Compound & Symmetry & Method & Electron effective mass along a direction 22° from [101] [m_0] & Electron mass transverse to that direction [m_0] \\
\hline
Cu₃Te₂O₆F₂ & C2/m, no. 12 & r2SCAN+rVV10 & 45 & 13 \\